First-principles data

Zr₃Co₂ (P4₁32) was studied in a learned potential, on a structure that the potential relaxed and DFT didn't, where its MLIP-relaxed volume (no DFT relaxation) equals 17.22 Å³/atom, its ΔEf with both energy and relaxation from an ML potential instead of DFT equals -0.023 eV per atom and its ML-potential decomposition energy (negative if stable, structure relaxed by the potential and not by DFT) equals 231 meV per atom.
Within r²SCAN, Ca₃O₂Br₂ (C2/m) is found to have a G of 21 GPa and a modulus of elasticity in tension of 54 GPa.
Ca2LuY2Co5C5 (Pmmm) was studied in r²SCAN, where its total magnetic moment per atom equals 0.00 μ_B/atom.
Within GGA-PBEsol, zinc-blende MnN (F-43m) is found to have a ρ of 6.17 g/cm^3, a formation energy ΔEcp relative to the most competing phases of -91 meV per atom and an electronic density of states at the Fermi level N(EF) of 0.31 per eV per atom.
TiWS₄ (P3m1) (nonmagnetic calculation) was studied in r2SCAN+rVV10, where its V/N equals 18.8 Å³/atom.
Fe₅In₃O₁₂ (P-31m) was studied in r2SCAN+U, where its total magnetic moment per atom equals 0.08 μ_B/atom.
Nb₃Zn (Pm-3n) was studied in r²SCAN, where its ρ equals 8.37 g/cm^3, its formation energy ΔEcp relative to the most competing phases equals 73 meV per atom, its cohesive energy of the solid equals 5.21 eV per atom and its electronic density of states at the Fermi level N(EF) equals 1.08 per eV per atom.
Sr2CoPdO4 (P2/m) was studied in r2SCAN+U, where its E_form equals -2.02 eV per atom.
Li₂GeIrO₆ (P222₁) was studied in r²SCAN, where its G equals 72 GPa and its modulus of elasticity in tension equals 183 GPa.
BaAl2I8 (P-4n2) was studied in r²SCAN, where its calculated E_gap equals 3.86 eV.
B₃NO₆ (P1) was studied in G0W0@HSE06, where its minimum direct G0W0 band gap (HSE06 starting point) equals 6.16 eV and its minimum direct gap minus fundamental gap (G0W0 on HSE06) equals 0.00 eV.
Na2FeAlMo2O10 (P3m1) was studied in r2SCAN+U, where its maximum local moment m_max equals 3.83 μB, its saturation magnetization equals 0.00 T and its energy change from FM to the most stable non-FM ordering equals -231 meV per magnetic atom.